DFT results

1. α-cristobalite SiO2(101) with 4.9 single silanols per nm², band of the O-H stretch of hydrogen-bonded OH bonded to Hf and Si (one mode per cell) at the reacting site before the step O-HfI3* + NH3 → O-HfI2(NH2)* + HI (earlier: HfI4 binds at O-H and loses I as HI), 1.6 nm² cell: rev-vdW-DF2 mean length of the stretching bonds 0.992 Å
2. otherwise H-covered Si(110), band of the Ge-H stretch of GeH bonded to Ge and two Si (one mode per cell) at the reacting site after the step BH3(g) → BH2* + H* (at two bonded surface atoms (bare Ge and bare Ge)), 1.3 nm² cell: rev-vdW-DF2 (remark: the product may have lower forms) mean length of the stretching bonds 1.555 Å